Simulation summary

Q: What does optB88-vdW//rev-vdW-DF2 give for the reaction SiCl2N(CH3)2* → SiClN(CH3)2* + Cl* on Ni-terminated δ-Ni2Si(100) (axes b < a < c) (remark: the same calculation in rev-vdW-DF2 missed its lab check)?
A: The ETS − EIS, with the adsorbed reactant as initial state is 0.32 eV.

Q: What does RPBE//rev-vdW-DF2 give for SiCl2CH3(a) → CH3(a) + SiCl2(a), CoSi(100), Co/Si termination?
A: The ETS − EIS, with the adsorbed reactant as initial state is 1.14 eV.

Task: estimate the RPBE//rev-vdW-DF2 result for the reaction Ru(Me-amd)2(CO)2* → Ru(CH3NC(CH3)NCH2)(Me-amd)(CO)2* + H* on Ru(10-15) (Me-amd: N,N'-dimethylacetamidinate) (remark: DFT didn't follow the whole path).
Answer: ETS − EIS, with the adsorbed reactant as initial state 0.93 eV and TS energy vs. gas-phase reactant -0.96 eV

Task: estimate the optB88-vdW//rev-vdW-DF2 result for the fragmentation of surface-bound Al(N(CH3)2)3I into Al(N(CH3)2)2I and N(CH3)2 adsorbates on the aluminum-terminated (110) face of Al3Ta (remark: the same calculation in rev-vdW-DF2 missed its lab check; the barrier may be too low, as DFT didn't follow the whole path).
Answer: ETS − EIS, with the adsorbed reactant as initial state 0.29 eV

Q: What does rev-vdW-DF2 give for the reaction CCN* → CN* + C* on Al-terminated RuAl(100) (remark: this method missed its lab check)?
A: The ETS − EIS, with the adsorbed reactant as initial state is 1.82 eV.

Q: What does r2SCAN+rVV10//rev-vdW-DF2 give for Si3H8* dissociation into SiH3SiH2* + SiH3* on the silicon-terminated (210) surface of TiSi (b < c < a setting) (remark: the same calculation in rev-vdW-DF2 missed its lab check; an adsorbate has partly split; it probably has a faster way to split)?
A: The ETS − EIS, with the adsorbed reactant as initial state is 0.23 eV.

Q: What does RPBE//rev-vdW-DF2 give for HCHO* dissociation to HCO* + H* on the IrAl(110) surface exposing both Al and Ir?
A: The ETS − EIS, with the adsorbed reactant as initial state is 0.49 eV and the TS energy vs. gas-phase reactant is -0.09 eV.

Q: What does r2SCAN+rVV10//rev-vdW-DF2 give for SiCl3I(ads) → SiCl2I(ads) + Cl(ads) on Si-terminated IrSi(011) (axes b < a < c) (remark: the same calculation in rev-vdW-DF2 missed its lab check; further bonds break past the saddle)?
A: The ETS − EIS, with the adsorbed reactant as initial state is 0.68 eV and the TS energy vs. gas-phase reactant is -0.01 eV.

Task: estimate the r2SCAN+rVV10//rev-vdW-DF2 result for the CH3C(O)NC* fragmentation step giving CH3CO* + CN* on an Ir(111) slab (remark: the same calculation in rev-vdW-DF2 missed its lab check).
Answer: ETS − EIS, with the adsorbed reactant as initial state 1.05 eV

Task: estimate the r2SCAN+rVV10//rev-vdW-DF2 result for the reaction iPr-dad* → CH3CH(CH3)NCHCNCH(CH3)CH3* + H* on Si-terminated NiSi2(111) (iPr-dad: 1,4-diisopropyl-1,4-diazabutadiene) (remark: the same calculation in rev-vdW-DF2 missed its lab check).
Answer: ETS − EIS, with the adsorbed reactant as initial state 1.18 eV and TS energy vs. gas-phase reactant -1.81 eV

Task: estimate the RPBE//rev-vdW-DF2 result for the elementary step SiBr3Cl* + * → SiBr2Cl* + Br* on tetragonal MoSi2(112) with Si termination (remark: the reactant is unbound in this method, so this means little).
Answer: ETS − EIS, with the adsorbed reactant as initial state 0.63 eV

Q: What does RPBE//rev-vdW-DF2 give for CH2OH* dissociation to CHOH* + H* on the CoAl(110) surface exposing both Al and Co?
A: The ETS − EIS, with the adsorbed reactant as initial state is 0.21 eV.